Relaxed structures from a DFT study of interstitial Cr at the Frank partial of vacancy type in Si (Fd-3m)

They can include metastable forms and reference structures, such as a clean host or a free molecule. Learned potentials proposed many of the starting structures, and made any amorphous part.

The defect in the dipole's cell (CrSi616, charge +2, net moment 3.4 μB), relaxed in r2SCAN:
617
Lattice="21.269 -20.057 -2.2998 19.0102 20.057 1.6686 0 0 15.3992" pbc="T T T"
Si 34.021 -6.044 -0.583
Si 34.034 -3.644 -0.604
Si 29.463 -3.352 -0.553
Si 36.272 -2.786 -0.615
Si 31.845 -7.054 -0.542
Si 22.986 -13.405 -0.357
Si 23.006 -11.059 -0.361
Si 29.709 -10.611 -0.439
Si 25.23 -10.212 -0.389
Si 25.236 -7.869 -0.386
Si 20.735 -7.299 -0.355
Si 27.415 -6.924 -0.419
Si 20.728 -4.99 -0.353
Si 27.441 -4.59 -0.4
Si 22.932 -4.224 -0.361
Si 18.602 -1.137 -0.371
Si 18.436 -17.278 -0.331
Si 20.708 -16.53 -0.341
Si 20.732 -14.182 -0.336
Si 16.195 -13.306 -0.297
Si 16.201 -10.946 -0.291
Si 18.482 -10.335 -0.326
Si 18.494 -8.015 -0.335
Si 14.015 -6.876 -0.292
Si 14.03 -4.542 -0.33
Si 16.337 -4.168 -0.345
Si 22.8 -1.938 -0.312
Si 11.758 -9.705 -0.191
Si 11.724 -7.318 -0.161
Si 24.931 -1.139 -0.245
Si 24.916 1.128 -0.163
Si 7.352 -6.049 -0.082
Si 7.385 -3.633 -0.041
Si 9.655 -2.885 -0.046
Si 2.816 -0.383 0.047
Si 27.226 1.362 0.029
Si 7.308 0.437 0.132
Si 9.543 -0.35 0.243
Si 32.998 -0.416 1.218
Si 30.808 0.485 1.21
Si 30.717 -3.902 1.348
Si 32.892 -2.857 1.313
Si 13.177 -1.365 1.275
Si 39.701 -0.382 1.311
Si 37.455 0.395 1.292
Si 30.705 -6.337 1.389
Si 15.456 -1.138 1.429
Si 30.647 2.99 1.407
Si 32.915 3.694 1.381
Si 32.932 6.105 1.415
Si 26.366 -13.27 1.543
Si 26.389 -10.898 1.532
Si 28.574 -9.906 1.497
Si 28.603 -7.522 1.493
Si 24.107 -7.16 1.548
Si 26.302 -3.906 1.542
Si 15.429 1.129 1.528
Si 28.554 7.371 1.492
Si 28.518 9.756 1.521
Si 21.859 -17.29 1.581
Si 24.117 -16.496 1.574
Si 17.318 -14.12 1.621
Si 24.137 -14.135 1.566
Si 19.594 -13.425 1.595
Si 19.616 -11.085 1.595
Si 21.869 -10.326 1.569
Si 15.109 -10.088 1.642
Si 21.882 -7.993 1.569
Si 15.103 -7.743 1.628
Si 17.393 -7.238 1.593
Si 17.415 -4.938 1.58
Si 24.109 -4.832 1.561
Si 19.636 -4.228 1.574
Si 12.96 -3.652 1.593
Si 19.628 -1.92 1.555
Si 21.78 -1.156 1.609
Si 17.538 1.948 1.599
Si 23.956 4.181 1.649
Si 26.258 4.568 1.64
Si 26.268 6.907 1.607
Si 21.796 10.359 1.65
Si 24.076 10.984 1.616
Si 24.088 13.345 1.626
Si 12.834 -10.633 1.716
Si 26.092 -1.609 1.704
Si 21.737 1.146 1.655
Si 23.894 1.905 1.742
Si 17.358 4.229 1.678
Si 12.77 4.417 1.741
Si 19.558 5.005 1.666
Si 19.545 7.313 1.675
Si 14.986 7.806 1.716
Si 21.784 8.039 1.653
Si 15.017 10.167 1.719
Si 17.244 11.042 1.688
Si 17.272 13.395 1.687
Si 19.528 14.185 1.665
Si 19.556 16.536 1.673
Si 21.83 17.291 1.664
Si 8.407 -6.99 1.826
Si 10.653 -6.363 1.788
Si 10.655 -3.946 1.837
Si 12.799 6.797 1.758
Si 10.554 10.592 1.774
Si 3.969 -3.551 1.913
Si 6.24 -2.802 1.901
Si 3.992 2.796 1.948
Si 10.69 3.141 1.934
Si 6.228 3.653 1.938
Si 6.236 6.045 1.914
Si 8.415 7.043 1.882
Si 6.192 -0.39 2.032
Si 27.705 0.094 2.024
Si 3.954 0.404 1.984
Si 10.561 0.677 2.224
Si 29.731 -0.669 2.98
Si 12.603 -0.118 3.143
Si 34.031 -3.65 3.243
Si 36.269 -2.79 3.234
Si 36.323 -0.395 3.208
Si 34.093 0.413 3.174
Si 31.853 -7.065 3.308
Si 34.024 -6.049 3.268
Si 29.585 -3.146 3.265
Si 34.038 2.831 3.288
Si 36.306 3.573 3.271
Si 29.712 -10.615 3.413
Si 27.472 -6.813 3.426
Si 27.506 -4.434 3.445
Si 16.461 -1.895 3.371
Si 14.22 1.583 3.446
Si 29.623 4.008 3.361
Si 29.623 6.42 3.396
Si 31.87 7.036 3.356
Si 18.441 -17.276 3.521
Si 20.713 -16.525 3.51
Si 20.739 -14.174 3.515
Si 22.995 -13.39 3.494
Si 23.022 -11.039 3.489
Si 18.476 -10.341 3.525
Si 25.251 -10.172 3.461
Si 18.488 -8.021 3.516
Si 25.281 -7.813 3.462
Si 20.728 -7.303 3.497
Si 20.721 -4.995 3.499
Si 14.03 -4.541 3.52
Si 16.337 -4.167 3.504
Si 22.922 -4.225 3.492
Si 18.609 -1.138 3.471
Si 18.561 1.164 3.518
Si 25.176 7.775 3.536
Si 25.169 10.121 3.529
Si 27.441 10.68 3.463
Si 16.185 -13.318 3.553
Si 16.195 -10.955 3.559
Si 14.015 -6.876 3.557
Si 22.76 -1.943 3.55
Si 24.871 -1.127 3.616
Si 20.709 1.932 3.572
Si 27.322 3.677 3.567
Si 13.974 3.871 3.641
Si 20.656 4.24 3.583
Si 16.162 4.821 3.612
Si 22.874 4.956 3.575
Si 16.156 7.149 3.632
Si 22.889 7.257 3.57
Si 18.382 7.996 3.604
Si 18.398 10.329 3.608
Si 13.873 10.886 3.649
Si 20.651 11.099 3.58
Si 13.896 13.265 3.639
Si 20.675 13.438 3.585
Si 16.125 14.136 3.615
Si 22.951 14.144 3.559
Si 16.146 16.5 3.61
Si 18.405 17.298 3.601
Si 11.757 -9.706 3.658
Si 11.723 -7.318 3.688
Si 24.846 1.141 3.709
Si 11.661 7.488 3.695
Si 11.697 9.88 3.693
Si 7.351 -6.048 3.766
Si 7.384 -3.632 3.808
Si 9.654 -2.884 3.803
Si 9.557 6.315 3.805
Si 2.816 -0.384 3.897
Si 0.568 0.39 3.876
Si 27.123 1.382 3.872
Si 7.363 2.87 3.866
Si 9.546 3.886 3.853
Si 7.308 0.436 3.983
Si 9.544 -0.35 4.094
Si 30.73 0.374 4.964
Si 13.183 -1.365 5.124
Si 32.963 -0.423 5.063
Si 37.456 0.395 5.145
Si 30.712 -6.327 5.232
Si 30.732 -3.893 5.192
Si 32.906 -2.863 5.171
Si 39.701 -0.382 5.163
Si 30.621 2.92 5.233
Si 32.89 3.665 5.226
Si 28.574 -9.893 5.34
Si 28.61 -7.504 5.336
Si 15.462 -1.138 5.277
Si 32.92 6.084 5.263
Si 28.55 7.368 5.341
Si 21.861 -17.289 5.432
Si 24.119 -16.494 5.423
Si 24.14 -14.131 5.415
Si 19.594 -13.423 5.443
Si 26.368 -13.265 5.391
Si 19.618 -11.084 5.444
Si 26.393 -10.89 5.379
Si 21.873 -10.321 5.417
Si 21.89 -7.988 5.415
Si 17.389 -7.241 5.443
Si 24.117 -7.147 5.392
Si 17.411 -4.941 5.43
Si 24.117 -4.819 5.406
Si 19.631 -4.229 5.425
Si 26.306 -3.868 5.386
Si 12.961 -3.651 5.443
Si 19.609 -1.922 5.412
Si 15.434 1.129 5.371
Si 17.544 1.947 5.439
Si 28.516 9.754 5.371
Si 17.317 -14.121 5.469
Si 15.105 -10.091 5.491
Si 15.099 -7.745 5.477
Si 21.754 -1.153 5.471
Si 21.697 1.148 5.517
Si 17.358 4.228 5.525
Si 23.945 4.184 5.503
Si 26.247 4.576 5.484
Si 19.558 5.003 5.512
Si 26.261 6.911 5.456
Si 19.545 7.312 5.522
Si 21.784 8.037 5.498
Si 21.795 10.357 5.497
Si 17.244 11.041 5.538
Si 24.075 10.984 5.461
Si 24.087 13.345 5.474
Si 17.271 13.395 5.537
Si 19.527 14.185 5.515
Si 19.555 16.535 5.523
Si 21.829 17.29 5.514
Si 12.831 -10.637 5.564
Si 10.653 -6.362 5.637
Si 26.074 -1.577 5.552
Si 23.839 1.911 5.609
Si 12.771 4.417 5.591
Si 12.799 6.798 5.608
Si 14.987 7.806 5.566
Si 15.017 10.168 5.569
Si 10.558 10.587 5.627
Si 8.406 -6.986 5.674
Si 10.656 -3.944 5.686
Si 8.417 7.041 5.734
Si 3.969 -3.553 5.763
Si 6.24 -2.803 5.751
Si 3.954 0.403 5.834
Si 3.992 2.795 5.798
Si 10.692 3.14 5.784
Si 6.228 3.652 5.789
Si 6.238 6.044 5.765
Si 6.192 -0.391 5.882
Si 27.684 0.134 5.863
Si 10.566 0.677 6.075
Si 29.703 -0.667 6.828
Si 12.61 -0.117 6.992
Si 34.076 0.41 7.012
Si 34.028 -6.048 7.122
Si 34.039 -3.651 7.099
Si 29.575 -3.135 7.1
Si 36.273 -2.789 7.088
Si 36.312 -0.393 7.056
Si 34.031 2.826 7.132
Si 36.301 3.571 7.119
Si 31.852 -7.053 7.157
Si 16.455 -1.896 7.226
Si 29.619 3.986 7.191
Si 29.621 6.408 7.239
Si 31.866 7.03 7.202
Si 22.995 -13.389 7.342
Si 23.023 -11.037 7.337
Si 29.713 -10.612 7.256
Si 25.252 -10.169 7.308
Si 25.282 -7.811 7.307
Si 20.729 -7.302 7.342
Si 27.472 -6.808 7.268
Si 20.723 -4.994 7.347
Si 27.505 -4.429 7.285
Si 22.924 -4.221 7.338
Si 18.601 -1.138 7.33
Si 14.23 1.583 7.295
Si 27.439 10.686 7.309
Si 18.439 -17.275 7.368
Si 20.712 -16.525 7.358
Si 20.739 -14.174 7.363
Si 16.184 -13.317 7.401
Si 16.195 -10.954 7.408
Si 18.477 -10.34 7.373
Si 18.489 -8.02 7.364
Si 14.014 -6.876 7.407
Si 14.029 -4.541 7.369
Si 16.335 -4.168 7.354
Si 22.755 -1.94 7.402
Si 18.535 1.164 7.374
Si 20.675 1.936 7.429
Si 27.313 3.696 7.412
Si 20.648 4.243 7.435
Si 22.865 4.962 7.426
Si 22.883 7.262 7.421
Si 25.168 7.787 7.381
Si 25.165 10.129 7.377
Si 20.652 11.097 7.429
Si 20.675 13.436 7.434
Si 22.951 14.141 7.409
Si 11.756 -9.704 7.505
Si 11.723 -7.317 7.537
Si 24.864 -1.119 7.471
Si 13.976 3.869 7.49
Si 16.164 4.82 7.462
Si 16.158 7.149 7.482
Si 11.662 7.487 7.547
Si 18.384 7.994 7.454
Si 11.698 9.879 7.546
Si 18.398 10.328 7.457
Si 13.875 10.885 7.5
Si 13.898 13.264 7.491
Si 16.126 14.135 7.466
Si 16.145 16.499 7.46
Si 18.404 17.297 7.451
Si 7.351 -6.049 7.617
Si 24.821 1.148 7.559
Si 7.385 -3.633 7.659
Si 9.655 -2.885 7.653
Si 2.815 -0.384 7.748
Si 0.568 0.391 7.727
Si 27.092 1.409 7.708
Si 7.364 2.869 7.716
Si 9.547 3.883 7.703
Si 9.56 6.311 7.655
Si 7.309 0.435 7.831
Si 9.545 -0.351 7.942
Si 30.73 0.366 8.814
Si 32.965 -0.419 8.918
Si 30.734 -3.876 9.026
Si 32.911 -2.854 9.025
Si 13.179 -1.364 8.975
Si 39.696 -0.382 9.012
Si 37.448 0.396 8.993
Si 30.704 -6.322 9.085
Si 15.457 -1.137 9.131
Si 30.618 2.922 9.075
Si 32.888 3.665 9.071
Si 32.918 6.085 9.111
Si 26.367 -13.268 9.238
Si 26.391 -10.894 9.226
Si 28.574 -9.9 9.184
Si 28.607 -7.513 9.176
Si 24.114 -7.147 9.236
Si 26.309 -3.869 9.23
Si 15.432 1.13 9.23
Si 28.545 7.38 9.176
Si 28.514 9.762 9.214
Si 21.86 -17.289 9.28
Si 24.118 -16.495 9.272
Si 17.318 -14.118 9.317
Si 24.138 -14.133 9.263
Si 19.595 -13.422 9.292
Si 19.618 -11.082 9.292
Si 21.872 -10.321 9.265
Si 15.108 -10.087 9.339
Si 21.887 -7.987 9.262
Si 15.101 -7.743 9.326
Si 17.391 -7.239 9.292
Si 17.411 -4.939 9.279
Si 24.118 -4.818 9.253
Si 19.631 -4.228 9.273
Si 12.961 -3.651 9.293
Si 19.615 -1.921 9.267
Si 21.762 -1.152 9.328
Si 17.541 1.948 9.303
Si 26.235 4.604 9.321
Si 26.255 6.933 9.3
Si 21.795 10.358 9.349
Si 24.075 10.983 9.314
Si 24.087 13.344 9.325
Si 12.833 -10.631 9.412
Si 26.086 -1.573 9.395
Si 21.675 1.149 9.364
Si 17.358 4.229 9.378
Si 23.938 4.19 9.353
Si 12.773 4.415 9.44
Si 19.557 5.005 9.367
Si 19.545 7.313 9.375
Si 14.988 7.806 9.416
Si 21.783 8.038 9.352
Si 15.017 10.168 9.42
Si 17.245 11.041 9.388
Si 17.271 13.394 9.388
Si 19.527 14.184 9.365
Si 19.555 16.535 9.373
Si 21.829 17.289 9.364
Si 8.407 -6.989 9.525
Si 10.653 -6.363 9.488
Si 10.656 -3.945 9.536
Si 23.811 1.918 9.452
Si 12.801 6.795 9.458
Si 10.557 10.595 9.477
Si 3.969 -3.553 9.613
Si 6.24 -2.803 9.601
Si 3.993 2.796 9.647
Si 10.692 3.138 9.633
Si 6.229 3.653 9.637
Si 6.239 6.045 9.612
Si 8.418 7.043 9.579
Si 6.193 -0.392 9.731
Si 27.661 0.176 9.685
Si 3.955 0.404 9.682
Si 10.563 0.676 9.924
Si 29.665 -0.59 10.698
Si 12.604 -0.118 10.844
Si 36.272 -2.788 10.939
Si 36.31 -0.394 10.91
Si 34.075 0.414 10.869
Si 31.845 -7.059 11.004
Si 34.02 -6.044 10.976
Si 34.034 -3.644 10.955
Si 29.538 -3.237 10.951
Si 34.033 2.832 10.978
Si 36.304 3.574 10.967
Si 29.611 4.036 11.009
Si 31.867 7.039 11.048
Si 29.71 -10.615 11.103
Si 27.446 -6.867 11.109
Si 27.474 -4.507 11.129
Si 16.455 -1.895 11.077
Si 14.222 1.583 11.149
Si 29.614 6.441 11.075
Si 18.437 -17.275 11.217
Si 20.71 -16.527 11.208
Si 20.736 -14.177 11.212
Si 22.991 -13.397 11.191
Si 16.193 -13.306 11.25
Si 23.014 -11.048 11.185
Si 18.481 -10.336 11.222
Si 25.241 -10.19 11.156
Si 18.491 -8.017 11.213
Si 25.259 -7.838 11.153
Si 20.731 -7.3 11.192
Si 20.721 -4.993 11.195
Si 14.03 -4.541 11.219
Si 16.337 -4.167 11.204
Si 22.923 -4.224 11.186
Si 18.602 -1.136 11.182
Si 18.548 1.165 11.234
Si 27.305 3.753 11.247
Si 25.173 7.781 11.241
Si 25.167 10.125 11.233
Si 27.44 10.682 11.161
Si 16.199 -10.946 11.257
Si 14.015 -6.875 11.257
Si 22.775 -1.941 11.257
Si 24.895 -1.13 11.325
Si 20.693 1.936 11.296
Si 13.975 3.87 11.342
Si 20.652 4.243 11.289
Si 16.162 4.82 11.314
Si 22.869 4.963 11.282
Si 16.157 7.149 11.333
Si 22.886 7.262 11.275
Si 18.383 7.995 11.306
Si 18.399 10.329 11.308
Si 20.652 11.098 11.28
Si 13.896 13.266 11.346
Si 20.676 13.437 11.285
Si 16.125 14.135 11.318
Si 22.952 14.142 11.259
Si 16.147 16.5 11.312
Si 18.406 17.298 11.302
Si 11.758 -9.705 11.356
Si 11.724 -7.317 11.388
Si 24.786 1.142 11.395
Si 11.662 7.486 11.395
Si 11.699 9.878 11.393
Si 13.874 10.886 11.352
Si 7.352 -6.05 11.467
Si 7.385 -3.634 11.509
Si 9.655 -2.885 11.503
Si 27.04 1.48 11.496
Si 9.559 6.313 11.502
Si 2.816 -0.384 11.595
Si 0.568 0.391 11.573
Si 7.364 2.869 11.565
Si 9.547 3.884 11.552
Si 7.308 0.436 11.681
Si 9.544 -0.351 11.793
Si 30.765 0.571 12.603
Si 13.177 -1.365 12.826
Si 32.951 -0.396 12.779
Si 37.455 0.397 12.84
Si 30.677 -6.365 12.931
Si 30.732 -3.928 12.907
Si 32.89 -2.845 12.874
Si 39.701 -0.381 12.86
Si 30.627 3.04 12.894
Si 32.911 3.697 12.917
Si 28.568 -9.918 13.035
Si 28.577 -7.538 13.034
Cr 29.066 -1.803 12.999
Si 15.456 -1.138 12.981
Si 32.929 6.108 12.959
Si 28.551 7.372 13.037
Si 21.858 -17.291 13.13
Si 24.117 -16.497 13.122
Si 24.135 -14.137 13.113
Si 19.594 -13.424 13.142
Si 26.364 -13.275 13.089
Si 19.617 -11.084 13.142
Si 26.383 -10.904 13.077
Si 21.87 -10.326 13.116
Si 21.884 -7.993 13.112
Si 17.394 -7.238 13.142
Si 24.11 -7.163 13.089
Si 17.414 -4.938 13.13
Si 24.106 -4.833 13.101
Si 19.636 -4.227 13.125
Si 26.313 -3.924 13.085
Si 12.961 -3.652 13.143
Si 19.618 -1.92 13.114
Si 15.429 1.129 13.079
Si 28.517 9.758 13.069
Si 17.318 -14.116 13.168
Si 15.11 -10.085 13.191
Si 15.103 -7.741 13.177
Si 26.155 -1.606 13.231
Si 21.766 -1.152 13.174
Si 21.711 1.15 13.232
Si 17.538 1.949 13.153
Si 17.357 4.229 13.229
Si 23.951 4.189 13.206
Si 26.253 4.585 13.199
Si 19.557 5.005 13.218
Si 26.263 6.919 13.165
Si 19.545 7.313 13.226
Si 21.784 8.04 13.203
Si 21.796 10.359 13.2
Si 17.245 11.041 13.238
Si 24.076 10.984 13.166
Si 24.088 13.345 13.176
Si 17.273 13.395 13.238
Si 19.528 14.185 13.215
Si 19.557 16.535 13.223
Si 21.83 17.29 13.213
Si 12.835 -10.629 13.265
Si 10.653 -6.363 13.338
Si 23.859 1.916 13.327
Si 12.771 4.417 13.291
Si 12.799 6.797 13.308
Si 14.987 7.806 13.266
Si 15.017 10.167 13.27
Si 10.556 10.588 13.324
Si 8.408 -6.989 13.376
Si 10.656 -3.945 13.386
Si 27.687 0.241 13.413
Si 8.416 7.04 13.428
Si 3.97 -3.552 13.463
Si 6.241 -2.803 13.451
Si 3.954 0.403 13.532
Si 3.992 2.795 13.496
Si 10.69 3.141 13.484
Si 6.228 3.652 13.486
Si 6.237 6.043 13.461
Si 6.192 -0.391 13.581
Si 10.562 0.677 13.774
Si 29.812 -0.239 14.574
Si 12.603 -0.118 14.694
Si 34.092 0.425 14.712
Si 36.321 -0.392 14.754
Si 34.03 2.841 14.832
Si 36.303 3.576 14.817
Si 16.455 -1.896 14.925
Si 29.638 4.017 14.897
Si 29.625 6.429 14.942
Si 31.874 7.041 14.904
Si 14.22 1.583 14.998
Si 27.442 10.681 15.013
Si 18.547 1.164 15.08
Si 20.691 1.936 15.141
Si 27.34 3.678 15.117
Si 20.655 4.243 15.137
Si 22.873 4.962 15.13
Si 22.887 7.262 15.124
Si 25.174 7.782 15.094
Si 25.168 10.125 15.083
Si 20.651 11.099 15.13
Si 20.676 13.438 15.135
Si 22.952 14.143 15.109
Si 13.974 3.87 15.191
Si 16.161 4.821 15.163
Si 16.157 7.149 15.183
Si 11.661 7.488 15.245
Si 18.382 7.996 15.155
Si 11.697 9.88 15.243
Si 18.399 10.329 15.158
Si 13.874 10.886 15.2
Si 13.898 13.265 15.193
Si 16.126 14.136 15.166
Si 16.148 16.5 15.161
Si 18.407 17.298 15.151
Si 0.568 0.39 15.424
Si 7.363 2.871 15.415
Si 9.545 3.886 15.402
Si 9.557 6.316 15.354
